Calculated properties

Calculations on the (102) surface of MgCdSn2As4 in I-4 with r²SCAN+rVV10 yield a surface energy of 0.8 J/m2.
Calculations on the (110) face of cubic Zr₃Zn₃O (zirconium zinc oxide) in Fd3̄m with r²SCAN yield a surface energy of 1.7 J/m2.
With r²SCAN+rVV10, we obtain for the (100) face of orthorhombic K₂Zn₅As₄ (potassium zinc arsenide) in Cmcm a surface energy of 0.5 J/m2.
With r²SCAN, we obtain for the (10-17) surface of Y2CTe in R-3m a surface energy of 0.8 J/m2.